First-principles data

compound	space group	case	method	remark	result	measured
AuBa3SrZn	No. 25	-	DFT-PBEsol	-	heat of formation -0.22 eV per atom	-
Hg7S2Se2Te3	No. 160	-	Stillinger-Weber (force field)	without LO-TO splitting	highest phonon wavenumber at q = 0 (without LO–TO splitting) 327 cm-1	-
AlHRbSb	No. 156	-	SevenNet-0+D3(BJ) (machine-learned potential)	-	heat of formation -0.39 eV per atom	-
Ge3PbTi8	No. 44	-	TM	-	N(E) within ~0.4 eV of E_F 0.825 states/eV per atom	-
AlMoNi	No. 74	-	optB86b-vdW	-	N(E) within ~0.2 eV of E_F 0.574 states/eV per atom	-
K4H4TeSSe2	Cm	-	DFT-HSE06	-	calculated E_g (direct) 3.731 eV; hole effective mass (harmonic mean over directions) 1.013 m₀	-
InLaLi2O4	No. 164	-	SevenNet-0 (machine-learned potential)	-	C11 109.6 GPa; C12 61.20 GPa; C13 47.59 GPa; C33 175.7 GPa; C44 -5.53 GPa	-
In5Mg3Ni4	No. 215	at the lattice parameters of Pt4Mg3In5	DFT-r2SCAN	-	mean nearest-neighbor separation 2.731 Å; average Ni-site bond length (8 nearest neighbors) 2.747 Å	-
W3SiGe5	C2	-	DFT-r2SCAN	-	lattice parameter a 4.766 Å; cell parameter along the b axis 8.271 Å; c-axis length 6.745 Å; D_calc 11.78 g/cm3; mean nearest-neighbor separation 2.614 Å; conventional unit-cell parameter β 90.25 degrees	-
brookite TiO2	Pbca	+4.5% shear strain between [100] and [001]	DFT-HSE06	-	calculated VBM–CBM gap 3.92 eV	unstrained TiO2 (brookite, Pbca): band gap = 3.2 eV (approximate)
BiCu4Sn	No. 216	-	r2SCAN+SOC	-	volume 16.3 Å³/atom	-
Ir3InAl2	P4/mmm	-	optB88-vdW	-	heat of formation -0.67 eV per atom	-
Al2IrPt	No. 67	-	PET-OMAD-S (machine-learned potential)	-	Θ_D (elastic) 350.6 K	-
RbLiCl2	P4/nmm	-	DFT-r2SCAN	-	minimum optical phonon frequency ω_min at the Γ point (imaginary modes negative) 40.47 cm-1	-
ordered Ta0.25Nb0.75N	No. 8	-	DFT-r2SCAN	-	volume 10.8 Å³/atom	-
Li3O4Rh	No. 65	-	DFT-PBEsol	not the ground state	N(E) within ~0.2 eV of E_F 0.201 states/eV per atom; spin polarisation of the electronic states near the Fermi level -17.05 %; G_H 57.26 GPa; VRH Young's modulus 144.3 GPa; highest spin moment of any atom 0.820 μB; ν_VRH 0.260	-
MgS3Se3Zn5	No. 156	-	PBEsol+U	-	hole effective mass (harmonic mean over directions) 0.395 m₀	-
Na2HgBr4	Cmmm	-	AM05	-	average ε_∞ 3.554; long-wavelength index of refraction (isotropic average) 1.885	-
Mg2CdZnSe4	Cm	-	DFT (LDA)	-	volume 24.9 Å³/atom	-
Fe4MgY	No. 216	-	DFT-r2SCAN	-	minimum optical phonon frequency ω_min at the Γ point (imaginary modes negative) 159.4 cm-1	-
In2N4ScY	No. 8	-	DFT-HSE06	-	calculated E_g (direct) 2.318 eV	-
Sr2TiGaN	P4/mmm	-	optPBE-vdW	-	magnetic moment 0.21 μB/atom	-
ordered AlP0.5Sb0.5	No. 26	2 GPa	DFT-PBEsol	-	minimum optical phonon frequency ω_min at the Γ point (imaginary modes negative) 46.69 cm-1; average lattice thermal conductivity at 300 K 22.54 W/m-K; direction-averaged lattice contribution to the thermal conductivity at 300 K with every element isotopically pure 22.82 W/m-K	-
As2Ga4NP	No. 115	-	DFT-r2SCAN	-	volume 18.8 Å³/atom	-